Crystal & Symmetry & Case & Functional & Remark & Result \\
\hline
amorphous Al₂O₃ surface with F at an areal density of 7.2 atoms/nm² & - & surface F atom (bonded to Al, and to Hf of the adsorbate; 0.5 Å below the adsorbate-free surface's top heavy atom; one of 2 alike) beside reacted HfCl4 (split into Cl3Hf (on F and O) and Cl (on Al)), adsorbed at an areal density of 0.90/nm² & r2SCAN ΔSCF on r2SCAN+rVV10 geometries & its lab check passed, but had no case like this; one small patch, and a learned potential made the glass; the surface is metastable, as it has a lower form; other products may be lower & fluorine 1s ionisation energy referred to the adsorbate-free surface's vacuum level after calibration against a single measured line 693.07 eV \\
free-standing Hf₀.₅Zr₀.₅O₂ slab (parent phase: polar orthorhombic Pca21, orientation: (001), cation layers: 8) & - & each surface takes up 2 H₂O per 26 Å² cell, polar direction c, Hf and Zr ordered in alternate layers, face polarities refer to the film as cut & r2SCAN on r2SCAN+rVV10 geometries & not checked against measurements; the film left that phase as it relaxed, and what it became depends on the search & slab energy in excess of the bulk crystal and free H₂O at 0 K, divided by the total area of both surfaces -0.207 J m-2; energy with respect to the bulk monoclinic (P21/c) phase and isolated H₂O at 0 K 12.6 meV per cation \\
α-quartz SiO₂ & P3₂21 & H interstitial paired with a substitutional P impurity at the Si site, charge +1, spin 1/2, about C1 symmetry, nucleus: Si with 4 O at 1.59 to 1.68 Å, 2.83 Å from the atom with the most spin & r2SCAN on HSE06 geometries & this charge is never the stable one; the isotropic part lacks core polarization & isotropic ²⁹Si hyperfine parameter A_iso 3.25 MHz; ²⁹Si dipolar hyperfine coupling T (A∥ = a_iso + 2T) -0.74 MHz \\
tetragonal (P42/nmc) Hf0.5Zr0.5O2 with Gd on 6.25% of the cation sites and compensating vacancies on 1.56% of the O sites & - & clamped to the polar phase's (111) plane at +1% biaxial strain, in its own lowest orientation, one quasi-random Hf15Zr15Gd2O63 cell & r2SCAN+rVV10 & not checked against measurements; the tetragonal cell is distorted, and is tetragonal only on average & mean high-frequency relative permittivity 4.84 \\
reaction EtCpH* → (EtCp)* + H* on Si-terminated NiSi2(111) & - & EtCpH: 1-ethylcyclopentadiene & r2SCAN+rVV10//rev-vdW-DF2 & not checked against measurements & ΔrE for separately adsorbed species 0.17 eV \\
SiF₄ on amorphous HfO₂ with 6.7 OH/nm² & - & molecularly adsorbed at 0.84 per nm² & r2SCAN+rVV10 & one small patch, and a learned potential made the glass & q_ads (Bader, net) -0.03 e; adsorption-induced change in vacuum level, ΔE_vac 0.96 eV \\
gas-phase dissociation GaHMe⁺ → GaMe⁺ + H & - & - & ωB97M-V//ωB97X-D3(BJ) & not checked against measurements & energy change on dissociation at 0 K 2.99 eV \\
AlN & - & substitutional P impurity at the Al site, charge +1, spin 1/2, about Cs symmetry, nucleus: N with 1 P at 1.75 Å and 3 Al at 1.93 to 1.98 Å, 1.75 Å from the atom with the most spin, mean of 2 alike & DFT-HSE06 & this charge is never the stable one & p-projected spin magnetization within the atom's PAW sphere 0.054 electrons \\
[Mn(HO₂)₂(H₂O)₄]⁺ in aqueous solution & - & octahedral, quintet, ligand bound by 2 O, protonated at O ×2; ligand, in any protonation state: peroxide & ωB97M-V/SMD//B3LYP-D4 with no outer waters & - & highest occupied MO energy -9.491 eV; LUMO energy level (E_LUMO, potentially a diffuse state) -1.016 eV; ΔG_solv (implicit solvent) -369.9 kJ mol⁻¹; μ (center-of-mass origin) 11.45 D \\
RuYSi & Pnma & r2SCAN cell and atomic positions, with c > a > b & LAK & - & ballistic-limit conductance per cross-sectional area, current crossing the (111) plane 0.482 ×10¹⁵ S/m² \\
aqueous cleavage of the Si-O bond of Si(CH3)3-OSi(OH)3 (a cluster model of a silylated oxide or low-k film) by acetic acid & - & 3 extra explicit H2O, [etchant] = 1 M, associative pathway & LC-ωPBE-D3(BJ)/SMD//B3LYP-D4 & this method missed its lab check; the change with temperature is unreliable & log10 of the Eyring rate constant per bond (s⁻¹) at 80 °C and 1 M etchant -6.9 \\
c-In₂O₃ & - & substitutional Rh impurity at the In site, substitutional site 8a, coordination number 6 with O ligands, mean bond length at the site 2.18 Å & G0W0@r2SCAN + r2SCAN relaxation energies & less sure for a partly filled d or f shell; the host's gap may be too narrow; a doubtful quasiparticle; not converged with the cell's size; not checked against measurements & E(+1/0) - E_VBM 1.74 eV \\
SiMe3(NHSiMe3) adsorbed on bare Ir(111) & - & molecularly adsorbed at 0.98 per nm² & r2SCAN+rVV10 & at best metastable, as a reacted form is lower in r2SCAN+rVV10 & shortest adsorbate–surface H–Ir distance 2.11 Å; maximum change in C–H bond length upon adsorption 0.024 Å; maximum change in Si–C bond length upon adsorption 0.013 Å \\
dissociation of adsorbed CH₃CHCHCH₂ into adsorbed CH₂CHCHCH₂ and H on Mo(110) & - & - & rev-vdW-DF2 & this method missed its lab check & activation barrier relative to the adsorbed reactant 0.32 eV \\
InGaZnO₄ in the amorphous state & - & O atom (bonded to 1 In, 1 Ga and 1 Zn; 1.66 Å from the defect) at interstitial H (charge -1; as a hydroxyl; nearest metals Zn at 2.3 Å, Ga at 2.5 Å, Zn at 2.8 Å, Ga at 2.9 Å and Ga at 3.2 Å) & DFT-r2SCAN & not checked against measurements; a learned potential made the glass; it may ionize in a larger cell; metals trap two of the electrons, and in HSE06 such forms are almost never as stable as charge +1; includes a lasting rearrangement of the glass; without the cell's charged background, about 0.2 eV higher per unit of positive charge; with the core hole its sign may differ & initial-state O 1s core-level binding energy shift relative to the O average in the defect-free film -0.22 eV; initial-state O 1s core-level binding energy shift relative to the same atom in the defect-free structure 0.07 eV \\
unsupported (100) thin film of brookite-phase TiO₂ with 6 cation layers & - & planes indexed in a 9.2 × 5.4 × 5.1 Å lattice, strained by -2% along both in-plane axes, bare surfaces & HSE06 on r2SCAN+rVV10 geometries & not checked against measurements; these methods wrongly put other TiO2 phases below rutile & energy relative to the bulk rutile (P42/mnm) phase without strain 297.6 meV per cation; energy of the equally strained crystal that it was cut from relative to the bulk rutile (P42/mnm) phase without strain -21.5 meV per cation \\
gas-phase reaction Mo(CF3)Cl5 → MoCl5 + CF3 & - & - & r2SCAN-D4//PBE0-D3(BJ) & - & reaction enthalpy for bond cleavage at 298 K 49.9 kJ mol⁻¹ \\
Ga₃Pd₅ & Pbam & structure optimized with r2SCAN, axes chosen so that b > a > c & LAK & - & ρλ along the a axis at constant λ 19.3 ×10⁻¹⁶ Ω m²; b-axis ρ₀λ figure of merit in the constant-mean-free-path approximation 20.0 ×10⁻¹⁶ Ω m²; ρλ along the c axis at constant λ 14.4 ×10⁻¹⁶ Ω m²; ρ0λ from the directionally averaged conductivity in the constant-mean-free-path approximation 17.5 ×10⁻¹⁶ Ω m² \\
gaseous TeF5 & - & name: tellurium pentafluoride & r2SCAN-D4//ωB97X-D3(BJ) & not checked against measurements & vertical IP 11.76 eV; IP_ad 10.78 eV; vertical electron affinity 3.92 eV; vertical detachment energy of the anion 5.53 eV \\
gaseous Al(CH3)2Cp & - & 10 Pa in 100 Pa N₂ & unimolecular rate theory on ωB97M-V//PBE0-D3(BJ) & this method missed its lab check on main-group rates & log k upper limit (base 10, k in s⁻¹) for total one-step unimolecular decomposition at 100 °C -27.1; log k upper limit (base 10, k in s⁻¹) for total one-step unimolecular decomposition at 200 °C -18.2; log k upper limit (base 10, k in s⁻¹) for total one-step unimolecular decomposition at 300 °C -11.8; log k upper limit (base 10, k in s⁻¹) for total one-step unimolecular decomposition at 400 °C -7.2; T at which k_uni,max = 0.01 s⁻¹ (upper bound, all one-step unimolecular decomposition channels) 565 °C \\
PtF₆ on the Si-terminated PtSi(011) surface (axes b < a < c) & - & - & optB88-vdW//rev-vdW-DF2 & the same calculation in rev-vdW-DF2 missed its lab check; some starts fell apart, so it may be short-lived & E_ads (negative if bound) -6.62 eV; formation energy with Pt(s), HF(g) and H₂(g) as reference states 1.64 eV \\
amorphous phase of In-Ga-Zn-O with 3:1:2 cation stoichiometry & - & In atom (bonded to 6 O; 3.28 Å from the defect) at an O vacancy (charge +2; the missing O was bonded to 2 In and 1 Ga; nearest metals In at 2.2 Å, In at 2.5 Å, Ga at 3.0 Å, Ga at 3.1 Å and In at 3.3 Å) & LAK on r2SCAN geometries & such values missed their lab check, which had only other elements; a learned potential made the glass; includes a lasting rearrangement of the glass & indium-115 quadrupolar coupling C_Q 250 MHz \\
isolated neutral Sn–Sn atom pair & - & lowest electronic state found, relative to the separated-atom limit & scalar-relativistic MP2 & not checked against measurements & potential energy of interaction with the atoms 1.5 Å apart 30.17 eV; potential energy of interaction with the atoms 1.6 Å apart 19.10 eV; potential energy of interaction with the atoms 1.8 Å apart 6.870 eV; potential energy of interaction with the atoms 2 Å apart 1.429 eV; potential energy of interaction with the atoms 2.2 Å apart -0.839 eV; potential energy of interaction with the atoms 2.4 Å apart -1.902 eV \\
rutile SnO₂ & - & substitutional W impurity at the Sn site, charge state +2, free-carrier scattering neglected, defect concentration 1 × 10²⁰ cm⁻³, directionally averaged & r2SCAN + T-matrix and Boltzmann transport & this method missed its lab check on dopants that give free carriers; the defect's scattering is probably a little low; the change in the bonds probably reaches beyond the atoms calculated & lattice thermal conductivity at 300 K with defect scattering from force-constant changes only 35.5 W/(m K) \\